{"formula": "Zn3SSeTe(1 0 0) surface", "sg": "#44", "case": "d_slab = 10.1 Å", "xc": "r2SCAN+D3(BJ)", "surface formation energy [J/m2]": 0.52}
{"formula": "Ta2Se3", "sg": "P21/m", "case": "(110) surface, 11.9 Å film", "xc": "r2SCAN+SOC", "remark": "doubtful: it includes the strain energy of another functional's geometry", "surface formation energy [J/m2]": 1.19}
{"formula": "ZrTa2Nb3(1 1 0) surface", "sg": "#123", "case": "d_slab = 9.3 Å", "xc": "r2SCAN+SOC", "remark": "doubtful: it includes the strain energy of another functional's geometry", "surface formation energy [J/m2]": 2.12}
{"formula": "D019 TiCo3(10-10) surface", "case": "d_slab = 8.7 Å", "xc": "BEEF-vdW", "remark": "doubtful: it includes the strain energy of another functional's geometry", "surface formation energy [J/m2]": 2.36}
{"formula": "Nb6Mo5Al(0 0 1) surface", "sg": "#71", "case": "d_slab = 20.3 Å", "xc": "r²SCAN", "surface formation energy [J/m2]": 2.82}
{"formula": "AgCu2", "sg": "I4/mmm", "case": "(110) surface, 7.7 Å film", "xc": "PBEsol", "surface formation energy [J/m2]": 1.45}
{"formula": "RuPtNi2Al2(1 1 0) surface", "sg": "#99", "case": "d_slab = 9.9 Å", "xc": "r2SCAN-L", "remark": "doubtful: it includes the strain energy of another functional's geometry", "surface formation energy [J/m2]": 1.79}
{"formula": "CuGe(11-20) surface", "sg": "#194", "case": "d_slab = 11.3 Å", "xc": "HSEsol+SOC", "remark": "doubtful: it includes the strain energy of another functional's geometry", "surface formation energy [J/m2]": 1.13}
{"formula": "ScZrGe4(0 1 0) surface", "sg": "#38", "case": "d_slab = 7.6 Å", "xc": "mBEEF", "remark": "doubtful: it includes the strain energy of another functional's geometry", "surface formation energy [J/m2]": 1.60}
{"formula": "LaNi3Si2(10-10) surface", "sg": "#194", "case": "d_slab = 3.4 Å", "xc": "SevenNet-l3i5 (machine-learned potential)", "surface formation energy [J/m2]": 1.39}
{"formula": "KLi2AcBi2(11-20) surface", "sg": "#164", "case": "d_slab = 4.9 Å", "xc": "PET-OMat-S (machine-learned potential)", "surface formation energy [J/m2]": 0.40}
{"formula": "RhCo2(1 0 0) surface", "sg": "#129", "case": "d_slab = 3.9 Å", "xc": "HSE06", "remark": "doubtful: it includes the strain energy of another functional's geometry", "surface formation energy [J/m2]": 2.08}